Computed values

Cs2PbCl2At2 [I4/mmm, #139], at 3 GPa | HSE06 (remark: without LO-TO splitting) | highest optical phonon frequency at Γ 181 cm-1